Computed values

[r²SCAN] potassium barium sulfide K2BaS2 in P-3m1, (0001) facet: surface energy per unit area = 0.15 J/m^2
[r²SCAN] Ir6Sn5Bi intermetallic in P-62m, (10-10) facet: surface energy per unit area = 1.45 J/m^2
[r²SCAN+rVV10] (001)-oriented V7SbO20 surface in P4/n: surface energy per unit area = 0.30 J/m^2
[r²SCAN+rVV10] (111)-oriented Al4GeSe3S surface in P1 (remark: perhaps lowered by a distortion): surface energy per unit area = 0.81 J/m^2
[r²SCAN] BeGeP2 in I-42d, (101) surface: surface energy per unit area = 1.16 J/m^2
[r²SCAN] (10-17)-oriented Mg2Ti3C2O3 surface in R-3m: surface energy per unit area = 1.74 J/m^2
[r²SCAN] (10-13)-oriented Si11As4 surface in P-3m1: surface energy per unit area = 1.20 J/m^2
[r²SCAN] Sr4LaPt2 in C2/c, (100) surface: surface energy per unit area = 0.38 J/m^2
[r²SCAN+rVV10] (11-20)-oriented glaserite-type K3NaMo2O8 surface in P-3m1: surface energy per unit area = 0.42 J/m^2
[r²SCAN] CaAuGa intermetallic in Pnma, (101) facet: surface energy per unit area = 0.74 J/m^2
[r²SCAN] Sc2W4Si3C3 in C2/m, (100) surface: surface energy per unit area = 1.86 J/m^2
[r²SCAN+rVV10] (100)-oriented Ga5P3Se3 surface in Pmm2: surface energy per unit area = 0.78 J/m^2
[r²SCAN] Tl4Al3Ge3O12F in P-43n, (111) surface: surface energy per unit area = 0.77 J/m^2
[r²SCAN] (2-1-13)-oriented Bi4CuGeIr7Te3Se8 surface in R3 (remark: may be polar): surface energy per unit area = 1.00 J/m^2
[r²SCAN+rVV10] (310)-oriented tetragonal silicon(IV) sulfide surface: surface energy per unit area = 0.83 J/m^2
[r²SCAN] WO3 (tungstia) in Fd-3m, (111) facet (remark: may be polar): surface energy per unit area = 2.04 J/m^2